Simulation summary

| compound | space group | functional | result | experiment |
|---|---|---|---|---|
| CuS2Ti | #31 | r²SCAN+rVV10 | mean atomic volume 16.1 Å^3/atom | - |
| Ni2SiV9 | #165 | r2SCAN meta-GGA | density ρ 6.67 g/cm^3; E_compound − E_competing phases 2 meV atom⁻¹; atomisation energy per atom 4.95 eV atom⁻¹; electronic density of states at the Fermi level N(E_F) 1.02 per eV per atom | - |
| Cu2O9Sr3W | #164 | r²SCAN+U | formation energy from the elements -2.19 eV atom⁻¹ | - |
| FeMnSi2(102) | #4 | r2SCAN meta-GGA | surface energy γ 1.86 J m⁻² | - |
| Li5NiO4 | #59 | r²SCAN+U | G 47 GPa; modulus of elasticity 120 GPa | - |
| As4Nb3 | #166 | r²SCAN+rVV10 | net magnetization 0.00 μB/atom | - |
| Mn3Sc2Si(110) | #5 | r2SCAN meta-GGA | surface energy γ 1.86 J m⁻² | - |
| alpha-krypton(II) fluoride | - | r²SCAN+rVV10 | formation energy from the elements -0.15 eV atom⁻¹ | KrF2 (solid): formation enthalpy 15.5 kJ/mol (298 K) |